First-principles data

PBEsol on rescaled r²SCAN geometries run on Mo (Im-3m), cleavage through a sheet of Te on Mo sites in the (100) plane, 2.52 Te per nm² or 1 per 4 primitive cells of the plane, neutral cell, cut between atomic planes 1.58 Å apart (remark: not checked against measurements; may be of another magnetic state) finished: relaxed work of separation W_sep (both surfaces combined) = 5.67 J/m²